formula  system  functional  remark  result
polar o-phase (Pca21) ZrO₂ (011) film with 8 layers of metal ions and vacuum on both sides  polar axis along c, clean surfaces, labeled by the as-cut polarization  r2SCAN+rVV10  not checked against measurements; the film left that phase as it relaxed, and what it became depends on the search; the k-mesh can miss a band edge  ionization energy (IE) of the surface toward which the polarization points 6.19 eV; ionization potential (IP) of the negative polar face 6.19 eV; P+ surface electron affinity 2.05 eV; χ (P⁻ surface) 2.05 eV; calculated energy gap (counting any surface states) 4.1 eV
freestanding (110)-oriented tetragonal Hf₀.₅Zr₀.₅O₂ (P42/nmc) thin film with a thickness of 2 cation layers  indexed on a 3.6 × 3.6 × 5.2 Å cell, Hf and Zr in alternate planes, in-plane lattice relaxed, with areas as cut, bare, held to its symmetry  HSE06 on r2SCAN+rVV10 geometries  not checked against measurements; the film left that phase as it relaxed, and what it became depends on the search; the k-mesh can miss a band edge  ionisation potential averaged over the two faces 8.56 eV; E_ea averaged over the two sides 6.09 eV; calculated energy gap (counting any surface states) 2.5 eV
freestanding (110)-oriented tetragonal HfO₂ (P42/nmc) thin film with a thickness of 6 cation layers  Miller indices referred to a 3.6 × 3.6 × 5.2 Å cell, 1 H₂O adsorbed per 26 Å² surface cell on each side  r2SCAN+rVV10  not checked against measurements; it may have no barrier to the lower form; sensitive to the arrangement of H; only metastable; the k-mesh can miss a band edge  IE (higher-E_vac face) 6.87 eV; lower of the two faces' vacuum levels minus the valence band edge energy 6.84 eV; χ (face with higher E_vac) 2.26 eV; electron affinity (EA) on the lower-vacuum-level side 2.23 eV; calculated energy gap (counting any surface states) 4.6 eV
unsupported (001) slab of rutile SnO₂ (space group P42/mnm) containing 11 cation layers  clean surface  r2SCAN+rVV10  the same calculation in HSE06 missed its lab check; the k-mesh can miss a band edge  average bulk-referenced IP of the two surfaces 6.60 eV
free-standing β-Ga₂O₃ (100) slab (C2/m phase) with 6 cation layers  indices based on a 12.2 × 3.0 × 5.8 Å unit cell, -2% in-plane biaxial strain, no adsorbates  one-shot HSE06 on r2SCAN+rVV10 orbitals and geometries  not checked against measurements; the k-mesh can miss a band edge  ionisation potential averaged over the two faces 8.23 eV; E_ea averaged over the two sides 4.03 eV; calculated energy gap (counting any surface states) 4.2 eV
self-supporting (112)-cut sheet of tetragonal anatase (I41/amd) TiO₂ made up of 6 layers of cations  clean surface  r2SCAN+rVV10  not checked against measurements; the k-mesh can miss a band edge  ionisation potential averaged over the two faces 8.18 eV; E_ea averaged over the two sides 5.47 eV; calculated energy gap (counting any surface states) 2.7 eV
free-standing (0001) film of 12 cation layers cut from layered hexagonal (P63/mmc) AlN  3.3 x 3.3 x 4.1 Å reference cell for hkl, uncovered surfaces  one-shot HSE06 on r2SCAN+rVV10 orbitals and geometries  not checked against measurements; the k-mesh can miss a band edge  ionisation potential averaged over the two faces 5.77 eV; E_ea averaged over the two sides 1.42 eV; calculated energy gap (counting any surface states) 4.4 eV
freestanding corundum-type Al₂O₃ (α phase, R3̄c) nanosheet with (0001) faces and a thickness of 8 cation layers  Miller indices referred to a 4.8 × 4.8 × 13.0 Å cell, 1 HCl adsorbed per 20 Å² surface cell on each side  r2SCAN+rVV10  not checked against measurements; sensitive to the arrangement of H; the k-mesh can miss a band edge  ionisation potential averaged over the two faces 8.77 eV; E_ea averaged over the two sides 2.70 eV; calculated energy gap (counting any surface states) 6.1 eV
(101̄0) slab in vacuum with 6 cation layers cleaved from bulk wurtzite ZnO (space group P6_3mc)  pristine surfaces, ε_biaxial = +2%  r2SCAN+rVV10  not checked against measurements; the k-mesh can miss a band edge  ionisation potential averaged over the two faces 5.94 eV; E_ea averaged over the two sides 4.76 eV; calculated energy gap (counting any surface states) 1.2 eV
a free-standing (100) film of 5 cation layers cut from α-PbO2-type (Pbcn) GeO2  indexed on a 4.3 × 5.3 × 4.8 Å cell, bare  one-shot HSE06 on r2SCAN+rVV10 orbitals and geometries  not checked against measurements; the k-mesh can miss a band edge  ionisation potential averaged over the two faces 9.64 eV; E_ea averaged over the two sides 6.04 eV; calculated energy gap (counting any surface states) 3.6 eV
m-ZrO₂ (1̄11) slab in vacuum (P21/c, 6 cation layers)  bare, doped with 1 Ti for Zr per 44 Å² cell, dopants in the second cation layer  r2SCAN+rVV10  not checked against measurements; the k-mesh can miss a band edge  ionisation energy at the face closer to the dopants 6.82 eV; ionisation potential of the surface furthest from the dopants 6.79 eV; electron affinity (E_vac − E_C), near-dopant face 3.65 eV; χ (surface far from the dopants) 3.62 eV; calculated energy gap (counting any surface states) 3.2 eV
polar o-phase (Pca21) HfO₂ (100) film with 6 layers of metal ions and vacuum on both sides  polar axis c, 1×2 cell, bare, doped with 1 La for Hf and 1 interstitial H per 51 Å² cell, dopants in the second cation layer  r2SCAN+rVV10  not checked against measurements; includes a lasting rearrangement of the host; includes a move of the H to the surface; the k-mesh can miss a band edge  ionisation energy at the face closer to the dopants 6.82 eV; ionisation potential of the surface furthest from the dopants 7.67 eV; electron affinity (E_vac − E_C), near-dopant face 2.70 eV; χ (surface far from the dopants) 3.55 eV; calculated energy gap (counting any surface states) 4.1 eV